[PBEsol ΔSCF on r2SCAN+rVV10 geometries] hydroxylated monoclinic HfO2(-111) surface (2.3 terminal OH/nm², 2.3 bridging OH/nm²), Hf atom (in H2HfO2; bonded to 2 O, and to 2 O of the surface) of the adsorbed product of the step O-H* + O-Hf(OH)3* → (O)2Hf(OH)2* + H2O (earlier: HfCl4 binds at O-H and loses Cl as HCl, then H2O replaces the grafted group's Cl with OH, releasing HCl (three times)), adsorbed at an areal density of 0.76/nm² (remark: not checked against measurements; the product may have lower forms; less sure for a transition metal in a compound): Hf 4f7/2 XPS peak shift in binding energy, referenced to Hf with 4 bonded Cl neighbours in HfCl4 vapour = -2.60 eV
[PBEsol ΔSCF on r2SCAN+rVV10 geometries] α-cristobalite SiO2(101) with 4.9 Q³ silanols/nm², Hf atom (in C7H11HfN; bonded to N and 5 C, and to 2 O of the surface) of the adsorbed product of the step O-Hf(C5H5)(NMe2)2* + H → O-Hf(C5H5)(NMe2)* + HNMe2 (earlier: HfCp(NMe2)3 binds at O-H and loses NMe2 as HNMe2), adsorbed at an areal density of 0.61/nm² (remark: not checked against measurements; the product may have lower forms; about the mean of a spin-split line; less sure for a transition metal in a compound): Hf 4f7/2 BE shift vs. Hf bound to 3 N and 5 C in CpHf(NMe2)3 vapor = 0.45 eV
[RPBE ΔSCF on r2SCAN+rVV10 geometries] clean TiN(100), Hf atom (in Cl3Hf; bonded to 3 Cl, and to N of the surface) of the adsorbed product of the step HfCl4 → HfCl3* + Cl*, adsorbed at an areal density of 0.86/nm² (remark: not checked against measurements; the program warned about the relaxation's electronic state; the product may have lower forms; less sure for a transition metal in a compound): Hf 4f7/2 chemical shift from hafnium bonded to 4 Cl in the free HfCl4 molecule, vacuum-referenced by adding the adsorbate-free surface's work function = -5.49 eV
[r2SCAN ΔSCF on r2SCAN+rVV10 geometries] gaseous (cyclopentadienyl)tris(dimethylamido)hafnium (HfCp(NMe2)3), Hf atom (bonded to 3 N and 5 C), isolated molecule (remark: its lab check passed, but lacked some of these elements; less sure for a transition metal in a compound): Hf 4f7/2 XPS peak shift in binding energy, referenced to Hf with 4 bonded Cl neighbours in HfCl4 vapour = -3.82 eV, Hf 4f7/2 initial-state shift vs. Hf bound to 4 Cl in HfCl4(g) = -3.29 eV, Hf 4f7/2 final-state shift (screening part only) vs. Hf bonded to 4 Cl in HfCl4(g) = -0.53 eV
[PBEsol ΔSCF on r2SCAN+rVV10 geometries] Mo(110)-(2×1) with 0.5 ML of O in threefold hollow sites, Hf atom (bonded to 4 Cl, and to 2 O of the surface) of intact adsorbed HfCl4, adsorbed at an areal density of 0.89/nm² (remark: not checked against measurements; at best metastable, as a reacted form is lower; less sure for a transition metal in a compound): Hf 4f7/2 chemical shift from hafnium bonded to 4 Cl in the free HfCl4 molecule, vacuum-referenced by adding the adsorbate-free surface's work function = -2.37 eV
[RPBE ΔSCF on r2SCAN+rVV10 geometries] gaseous tetrakis(diethylamido)hafnium (Hf(NEt2)4), Hf atom (bonded to 4 N), one molecule in free space (remark: its lab check passed, but lacked some of these elements; less sure for a transition metal in a compound): Hf 4f7/2 XPS peak shift in binding energy, referenced to Hf with 4 bonded Cl neighbours in HfCl4 vapour = -4.07 eV
[r2SCAN ΔSCF on r2SCAN+rVV10 geometries] Ru(0001) with one hcp-bound O atom per four top-layer Ru atoms (2×2 periodicity), Hf atom (bonded to 3 N and 5 C, and to O of the surface) of intact adsorbed HfCp(NMe2)3, adsorbed at an areal density of 0.99/nm² (remark: not checked against measurements; less sure for a transition metal in a compound): core-level Hf 4f7/2 binding-energy shift (relative to Hf bonded to 3 N and 5 C in gaseous HfCp(NMe2)3, after adding the adsorbate-free surface's work function) = 0.50 eV, initial-state part of the Hf 4f7/2 shift (relative to Hf bonded to 3 N and 5 C in gaseous HfCp(NMe2)3, after adding the adsorbate-free surface's work function) = 2.28 eV, final-state (screening) part of the Hf 4f7/2 shift (relative to Hf bonded to 3 N and 5 C in gaseous HfCp(NMe2)3, after adding the adsorbate-free surface's work function) = -1.78 eV
[HSE06 ΔSCF on r2SCAN+rVV10 geometries] amorphous Si3N4 (NH2: 4.3 nm⁻², NH: 4.3 nm⁻²), Hf atom (bonded to 4 F, and to 2 N of the surface) of intact adsorbed HfF4, adsorbed at an areal density of 0.86/nm² (remark: not checked against measurements; one small patch, and a learned potential made the glass; the surface is metastable, as it has a lower form; less sure for a transition metal in a compound): Hf 4f7/2 XPS peak shift in binding energy, referenced to Hf with 4 bonded F neighbours in HfF4 vapour = -4.06 eV
[RPBE ΔSCF on r2SCAN+rVV10 geometries] bare Rh(111), Hf atom (bonded to 4 N, and to 3 Rh of the surface) of intact adsorbed Hf(NMe2)4, coverage 1.01 per nm² (remark: not checked against measurements; less sure for a transition metal in a compound): core-level Hf 4f7/2 binding-energy shift (relative to Hf bonded to 4 N in gaseous Hf(NMe2)4, after adding the adsorbate-free surface's work function) = -0.01 eV
[HSE06 ΔSCF on r2SCAN+rVV10 geometries] (001)-oriented anatase TiO2 after surface hydroxylation (4.7 × 10¹⁴ terminal OH groups/cm²), Hf atom (in C11H24HfN3; bonded to 3 N and 5 C, and to O of the surface) of reacted HfCp(NMe2)3 (turned into C11H24HfN3 (with H from the slab, on O)), adsorbed at an areal density of 0.78/nm² (remark: not checked against measurements; the real surface's full reconstruction is left out; other products may be lower; less sure for a transition metal in a compound): Hf 4f7/2 BE shift vs. Hf bound to 3 N and 5 C in CpHf(NMe2)3 vapor = 0.46 eV